{"compound": "Ca₂Ni₃O₈", "space_group": "C2/m", "system": "temperature: 600, bands: hse06, carriers: holes, doping: 19", "method": "phonons at Γ and the response to a field (r2SCAN+U+rVV10)", "AMSET input static dielectric constant ε0": 11.3, "effective polar-optical-phonon (POP) energy [meV]": 59}
{"compound": "GaRuO₄", "space_group": "Cmmm", "method": "r2SCAN", "rigidity modulus [GPa]": 89, "Young's modulus [GPa]": 232}
{"compound": "Cr₃O₅", "space_group": "P1̄", "method": "r2SCAN+U", "rigidity modulus [GPa]": 77, "Young's modulus [GPa]": 199}
{"compound": "Mg₂PdCuSnSb", "space_group": "R3m", "method": "r2SCAN+rVV10", "density [g/cm^3]": 6.35, "formation energy ΔEcp relative to the most competing phases [meV/atom]": 22, "atomization energy per atom [eV/atom]": 3.50, "DOS at the Fermi level [per eV per atom]": 0.38}
{"compound": "TcBe₃", "space_group": "Pm3̄m", "method": "r2SCAN", "ΔHf [eV/atom]": -0.3}
{"compound": "(210) KBiF₄ surface", "space_group": "Pnma", "method": "r2SCAN", "surface energy [J/m^2]": 0.4}
{"compound": "Mg₃Pt₄In₈", "space_group": "Pm3̄m", "method": "r2SCAN+rVV10", "redness minus yellowness (a* − b*)": 3.0}
{"compound": "Ca3AlO", "space_group": "Pm-3m", "method": "PBEsol", "rigidity modulus [GPa]": 22, "Young's modulus [GPa]": 58}
{"compound": "MnO₂", "space_group": "Pbcn", "method": "HSE06", "total magnetic moment per atom [Bohr magnetons per atom]": 0.0}
{"compound": "Na₈Cu₄Ti₃SnO₁₆", "space_group": "P1̄", "method": "r2SCAN+U, with HSE06's ε∞", "low-frequency dielectric constant": 20}
{"compound": "Pb₄Lu₂O₇", "space_group": "Iba2", "method": "G0W0 from r2SCAN", "calculated Eg,dir − Eg (G0W0, no excitonic effects) [eV]": 0.06}
{"compound": "LiAlWSiN₄", "space_group": "R3m", "system": "temperature: 300", "method": "r2SCAN", "lattice contribution to the thermal conductivity at 300 K (directional average, single isotope per element, r2SCAN + BTE) [W/(m K)]": 110.16, "4ph scattering rate Γ_4ph normalised by the total rate for heat-carrying modes at 300 K (BTE with r2SCAN force constants) [%]": 1.9, "thermal-conductivity-weighted median phonon mean free path at 300 K from r2SCAN BTE calculations [nm]": 139.7}
{"compound": "LiMgIn", "space_group": "Cmcm", "method": "a learned potential, on a structure that the potential relaxed and DFT didn't", "volume after relaxation with a machine-learning interatomic potential instead of DFT [A^3/atom]": 20.40, "formation energy from a machine-learning potential on its own relaxed structure without DFT relaxation [eV/atom]": -0.212, "MLP-predicted formation energy with respect to competing phases for a structure relaxed by the MLP only, without DFT [meV/atom]": 31}
{"compound": "Sn₂Sb₂Te₂Se₃", "space_group": "P3̄m1", "method": "r2SCAN", "rigidity modulus [GPa]": 18, "Young's modulus [GPa]": 44}
{"compound": "K₃MoO₄", "space_group": "P2₁/c", "method": "r2SCAN+U", "density [g/cm^3]": 3.12, "formation energy ΔEcp relative to the most competing phases [meV/atom]": 7}
{"compound": "TlScSe2", "space_group": "R-3m", "system": "temperature: 300, bands: hse06, carriers: electrons, doping: 19", "method": "r2SCAN's bands fitted to HSE06's (with spin-orbit coupling)", "input bandgap (HSE06+SOC) [eV]": 0.89}